DFT results

Crystal  Symmetry  Functional  Result
Mg₃TeS₂  Cmc2₁, no. 36  HSE06  calculated Eg 3.72 eV
NiAuTe₂  R3̄m, no. 166  PBEsol  elastic tensor component C13 94.35 GPa; elastic tensor component C33 122.4 GPa; elastic tensor component C44 25.59 GPa; orientationally averaged unscreened plasma frequency 6.848 eV; intraband plasma energy for polarisation parallel to the basal plane 7.172 eV; ωp ∥ c 6.150 eV